First-principles data

Compound & Functional & Remark & log10 of the rate constant for desorption in s⁻¹ at 200 °C & log10 of the rate constant for desorption in s⁻¹ at 300 °C & log10 of the rate constant for desorption in s⁻¹ at 400 °C \\
\hline
SiI₂ on MnP-type RhSi(011), Si-terminated, in the b < a < c axis setting & detailed balance with unit sticking on rev-vdW-DF2 & this method missed its lab check on binding energies; some starts fell apart, so it may be short-lived & -14.3 & -8.8 & -5.0 \\
MoF₄ adsorbed on the Mo (110) facet & detailed balance with unit sticking on RPBE//rev-vdW-DF2 & the same calculation in rev-vdW-DF2 missed its lab check on binding energies & -9.4 & -4.5 & -1.0 \\